First-principles data

According to binary-encounter-Bethe (BEB) theory on Hartree-Fock orbitals with an ωB97M-V threshold, gaseous MoO2Et (name: ethyldioxomolybdenum) (remark: not checked against measurements; Hartree-Fock's electronic state may differ from DFT's) has a total electron-impact ionization cross section at 70 eV of 11.6 Å², a total electron-impact ionization cross section at 100 eV of 11.7 Å², a total electron-impact ionization cross section at 200 eV of 9.80 Å², a total electron-impact ionization cross section at 500 eV of 5.99 Å² and a total electron-impact ionization cross section at 1000 eV of 3.69 Å².
According to r2SCAN on r2SCAN+rVV10 geometries, a free-standing (001) slab of polar orthorhombic (Pca21) HfO2 with 6 cation layers (polar axis [001], 1 H2O added to each side of the 26 Å² surface cell, positive and negative refer to the as-cut polarization) (remark: the same calculation in r2SCAN+rVV10 missed its lab check; the film left that phase as it relaxed, and what it became depends on the search; rough, as the bare film leaves this phase) has an energy change from the bare film (per H2O taken up, negative if favorable) of -1.290 eV.
According to PBE0-D3(BJ)//ωB97X-D3(BJ), the gas-phase dissociative electron attachment e⁻ + CH3C≡CH → CH2C≡CH + H⁻ (parent molecule: propyne) (remark: not checked against measurements) has a thermochemical threshold energy at 0 K of 3.08 eV.
At the HSE06 ΔSCF on r2SCAN geometries level, C on N's site next to Mg on Si's site in β-Si3N4 (P63/m) (charge -1, on the N site with 3 Si at 1.73 Å, atom: Mg with 3 N at 1.93 to 1.94 Å and 1 C at 2.10 Å, part of the defect) (remark: such values missed their lab check, which had only other elements; the frozen core may make Mg's shifts 10 to 20% too large) shows a core-level Mg 2p binding-energy shift (relative to Mg on Si's site at charge -2) of 0.45 eV.
At the ωB97M(2) with measured sublimation enthalpies level, the reaction MoO2(acac)2(g) + 2 SiH4(g) → Mo(s) + 2 Hacac(g) + 2 SiO(g) + 3 H2(g) (Hacac: acetylacetone (enol), acac: acetylacetonate) (remark: the same calculation in ωB97M-V missed its lab check) shows a reaction enthalpy at 298 K of 2.47 eV.
At the PBE0-D3(BJ)//ωB97X-D3(BJ) level, the gas-phase dissociation Ir(dmae) → Ir + dmae (dmae: 2-dimethylaminoethoxo) (remark: not checked against measurements) shows a bond dissociation energy at 0 K of 3.12 eV.
At the harmonic transition-state theory on RPBE//rev-vdW-DF2 level, the CH3C(CH)OH_ads → CH3C(C)OH_ads + H_ads step on the Ru/Si-terminated surface of CsCl-type RuSi(110) shows a log10 of the forward rate constant in s⁻¹ (200 °C) of 11.1, a log10 of the forward rate constant in s⁻¹ (300 °C) of 11.5, a log10 of the forward rate constant in s⁻¹ (400 °C) of 11.7 and a log10 of the backward rate constant in s⁻¹ (300 °C, per site at unit coverages) of 9.2.
At the ωB97X-D3(BJ) level, gaseous SiH2Br2⁻ (doublet, anion of: dibromosilane) shows a Si-H distance (center to ligand) of 1.489 Å, a Si-Br distance (center to ligand) of 2.469 Å, a Br-Si-Br angle of 162 degrees, a Br-Si-H angle of 95 degrees and a H-Si-H angle of 108 degrees.